{"formula": "ordered GaSe0.75S0.25", "sg": "C2/m", "case": "2D sheet, layer count 3", "xc": "rVV10", "remark": "doubtful", "ionization energy [eV]": 5.48}